At the DFT (LDA) level, InAlO₃ [P2₁/m] shows a Hill-averaged shear modulus GH of 65.72 GPa, a Young's modulus (Voigt–Reuss–Hill average) of 172.1 GPa, an isotropic Poisson ratio (VRH) of 0.309, an aggregate compressional wave velocity VP of 6.784 km/s and a polycrystalline transverse sound velocity of 3.563 km/s.
According to DFT-r2SCAN, CoNi₃ [R-3m] has a heat of formation of 0.00 eV/atom.